Calculated properties

HSE06 (relaxed in HSE06) gives interstitial O in amorphous In-Ga oxide (In:Ga = 1:5) (at a site where it rests at charge 0 as a peroxide ion, with O bonded to Ga at 1.97 Å, Ga at 2.01 Å, and O bonded to Ga at 1.95 Å, In at 2.23 Å) (remark: a learned potential made the glass; not checked against measurements, and a related check on crystals missed; the RPA puts such levels lower in energy; one site in one model) a (-2/0) thermodynamic transition level below the conduction band edge of 1.09 eV. DD-PBE0 predicts that fluorine incorporated in place of oxygen in an amorphous InGaZnO4 network quenched at 270 kelvin per picosecond (site: O, original neighbors: Ga 1.88 Å, Ga 1.91 Å, Zn 2.09 Å, In 2.28 Å) (remark: a learned potential made the glass; not checked against measurements; one site in one model; may include the glass's own relaxation; the ion has left its site, so it's more like an interstitial near a neutral vacancy; includes a lasting rearrangement of the glass) has a (-1/+1) thermodynamic transition level below the conduction band edge of -0.22 eV. DD-PBE0 predicts that the F-for-O substitution in amorphous In-Ga oxide with 1 In to every 1 Ga (at an O position whose bonds measured 1.90 and 1.92 Å to Ga and 2.24 Å to In before the defect was introduced) (remark: a learned potential made the glass; not checked against measurements; one site in one model; may include the glass's own relaxation) has a (-1/+1) thermodynamic transition level below the conduction band edge of -0.28 eV. HSE06 (relaxed in HSE06) gives N on O's site in amorphous In-Zn oxide (In:Zn = 2:1) (at an O site originally bonded to In at 2.07 Å, In at 2.15 Å, In at 2.23 Å, In at 2.52 Å) (remark: a learned potential made the glass; not checked against measurements, and a related check on crystals missed; one site in one model) a (0/+1) thermodynamic transition level below the conduction band edge of -0.07 eV, a (-1/0) thermodynamic transition level below the conduction band edge of 0.47 eV, a (-1/+1) thermodynamic transition level above the valence band edge of 1.85 eV, a (0/+1) thermodynamic transition level above the valence band edge of 2.12 eV and a (-1/0) thermodynamic transition level above the valence band edge of 1.58 eV. DD-PBE0 predicts that O_i in amorphous Ga2O3 (at the position where it settles into a peroxide moiety at charge 0, one O bridging Ga atoms at 1.97 and 1.98 Å, the other bridging Ga atoms at 1.94 and 1.95 Å) (remark: a learned potential made the glass; not checked against measurements, and a related check on crystals missed; a single hole may be bound too weakly; one site in one model) has a (-1/0) thermodynamic transition level below the conduction band edge of 1.77 eV, a (-2/-1) thermodynamic transition level below the conduction band edge of 2.40 eV, a (-1/0) thermodynamic transition level above the valence band edge of 3.11 eV and a (-2/-1) thermodynamic transition level above the valence band edge of 2.48 eV. HISS predicts that an interstitial O2 molecule in 4:2:3 amorphous In-Ga-Zn oxide (ratio In:Ga:Zn) (site bordering a void, geometry at charge 0: spin-triplet O2, one O without metal bonds, the other with d(O–In) = 2.59 Å) (remark: a learned potential made the glass; not checked against measurements, and a related check on crystals missed; one site in one model) has a (-2/0) thermodynamic transition level below the conduction band edge of 0.91 eV. DFT-r2SCAN gives the O-site N dopant in amorphous InGaZnO (In/Ga/Zn = 2/3/1) (averaged across sites) (remark: a learned potential made the glass; not checked against measurements, and a related check on crystals missed; a single hole may be bound too weakly) a (0/+1) thermodynamic transition level below the conduction band edge of 0.82 eV, a (-1/0) thermodynamic transition level below the conduction band edge of 0.84 eV, a (0/+1) thermodynamic transition level above the valence band edge of 0.71 eV and a (-1/0) thermodynamic transition level above the valence band edge of 0.68 eV. DFT-HSE06 predicts that an interstitial O2 molecule in amorphous In-Ga-Zn oxide (In:Ga:Zn = 10:1:1) (at a site beside a void where it rests at charge 0 as a triplet O2 molecule, with O bonded to In at 2.64 Å, and O bonded to no metal) (remark: a learned potential made the glass; not checked against measurements, and a related check on crystals missed; one site in one model; includes a lasting rearrangement of the glass) has a (-2/0) thermodynamic transition level below the conduction band edge of 0.53 eV and a (-2/-1) thermodynamic transition level below the conduction band edge of 0.58 eV.